Simulation summary

compound	symmetry	case	theory	remark	result	experimental value
Mg3PdZn	-	(110)-oriented slab, approximately 9 Å thick, indexed in the unit cell of the ordered structure	mBEEF	-	DOS near E_F (about ±0.2 eV) 0.410 states/eV per atom	-
PtAu2	I4/mmm	Ni substituting for Pt, site fraction 1/9	BLYP	doubtful: it includes the strain energy of another functional's geometry	substitution energy 0.3 eV	-
ScZrRuAg	P4mm	-	HSE	doubtful: it includes the strain energy of another functional's geometry	ΔH_f -0.5 eV per atom	-
ordered YHf0.5Zr0.5Zn6	P-6m2	-	PET-OMat-S (machine-learned potential)	-	C44 34.19 GPa; highest Gamma-point phonon wavenumber of the calculated cell 215.5 cm-1; ΔE_mix vs. P-6m2 YZrZn6 and P-6m2 YHfZn6 0.042 meV per atom; VRH Poisson's ratio 0.405	-
D022 VAl3	I4/mmm	Co substituting for vanadium, site fraction 1/9	HISS	-	DOS near E_F (about ±0.4 eV) 0.125 states/eV per atom	-
CaPt3Si	I4mm	neutral O in an interstitial position, calculated in a cell of 25 atoms	MVS	-	DOS near E_F (about ±0.4 eV) 0.249 states/eV per atom	-
Cu2SnBi (10-10)	P-3m1	slab thickness = 7.3 Å	r²SCAN	-	DOS near E_F (about ±0.2 eV) 0.316 states/eV per atom	-
CaF2 (311)	Fm-3m	slab thickness = 16.3 Å	HSE	-	average nearest-neighbor distance 2.272 angstrom; distance between the top and bottom atomic planes of the slab 15.52 angstrom; smallest interatomic separation 2.107 angstrom	-
Sn4SO2Se3Te2	Pm	-	MACE-MPA-0 (machine-learned potential)	doubtful: it includes the strain energy of another functional's geometry	ΔH_f -0.5 eV per atom	-
β-V2O5	P21/m	Ni substituting for V (4-fold site), 1 in 8	r²SCAN0	-	calculated widest band gap in the vicinity of the Fermi level 2.957 eV; calculated occupied-unoccupied gap 2.957 eV; total magnetization of the cell 1 Bohr magnetons; maximum site-projected spin moment 0.846 Bohr magnetons	undoped V2O5 (Pmmn): band gap 2.1 eV
Pd2Ni (001)	C2/m	slab thickness = 11.6 Å	HSE	-	magnetic moment per atom 0.6 μB/atom	-
V2MoPd (110)	P4/mmm	slab thickness = 10.8 Å	GGA-PBEsol	-	surface energy per unit area 2.4 J/m²	-
Ti5C3P2	R-3m	neutral H interstitial, 40-atom cell	TASK	-	DOS near E_F (about ±0.4 eV) 0.325 states/eV per atom	-
KB3H8	Cmcm	Ga substituting for B (4-fold site), 1 in 12	r²SCAN	doubtful	substitution energy 1.1 eV	-
SrMg2I6	C2/m	free-standing 2D crystal, 2 layers thick	r²SCAN+D3(BJ)	-	cleavage energy E_cl 0.2 J/m²	-
La2FeAlC	P4/mmm	-	MACE-MPA-0 (machine-learned potential)	-	compression modulus 72 GPa	-
Co2PtRh12	I4/m	-	r²SCAN	-	cell volume per atom 14 Å3/atom	-
CaIn2	P63/mmc	(11-20) surface, 4.9 Å film	r²SCAN	-	average nearest-neighbor distance 3.032 angstrom; distance between the top and bottom atomic planes of the slab 2.530 angstrom; smallest interatomic separation 2.915 angstrom	-
GdAl2Si2 (11-20)	P-3m1	slab thickness = 8.3 Å	GGA-PBEsol	-	surface energy per unit area 1.2 J/m²	-
Sc3Ru2Ir	-	(10-10)-oriented slab, t_film ≈ 8 Å, surface ∥ parent {211}_cubic, outermost Ir → Rh	GGA-PBEsol	-	work function φ 3.7 eV	-
Sc5GeTe4	I4/m	-	r²SCAN+D3(BJ)-ATM+SOC	doubtful: it includes the strain energy of another functional's geometry	ΔH_f -1.3 eV per atom	-
ordered Sn0.375Ge0.375Si0.25	Pm	Sb substituting for Sn (next to 3 Ge and 1 Sn), site fraction 1/12	SG4	doubtful: it includes the strain energy of another functional's geometry	substitution energy 0.5 eV	-
MgGa5	C2/m	-	HISS	-	DOS near E_F (about ±0.4 eV) 0.314 states/eV per atom	-
ScBiO3 (001)	Pnma	slab thickness = 11.1 Å	HSE	-	EA 2.2 eV	-